{"compound": "BaCu2As2", "system": "(101) film, about 8 Å thick (on the ordered crystal's own axes), with Bi for the outermost As", "method": "PBEsol", "work function φ [eV]": 4.5}
{"compound": "(110)-oriented B2 CoFe surface", "space_group": "Pm-3m, no. 221", "system": "d_slab = 6.0 Å", "method": "PBEsol", "work function φ [eV]": 5.0}
{"compound": "(010)-oriented orthorhombic Ta2CSe surface", "space_group": "Imm2, no. 44", "system": "d_slab = 8.1 Å", "method": "PBEsol", "work function φ [eV]": 4.6}
{"compound": "(001)-oriented orthorhombic BaSnGe2 surface", "space_group": "Cmcm, no. 63", "system": "d_slab = 7.8 Å", "method": "r2SCAN", "work function φ [eV]": 4.0}
{"compound": "InSb", "system": "(010) film, about 9 Å thick", "method": "PBE", "work function φ [eV]": 4.2}
{"compound": "monoclinic HfSnS2Se2", "space_group": "P2/m, no. 10", "system": "freestanding sheet, layer count 2", "method": "LDA", "work function φ [eV]": 6.3}
{"compound": "(311)-oriented cubic nickel diarsenide surface", "space_group": "Fm-3m, no. 225", "system": "d_slab = 8.8 Å", "method": "LDA", "work function φ [eV]": 4.7}
{"compound": "trigonal nickel thiogallate", "space_group": "P-3m1, no. 164", "system": "freestanding sheet, 1L nanosheet", "method": "rev-vdW-DF2", "work function φ [eV]": 4.5}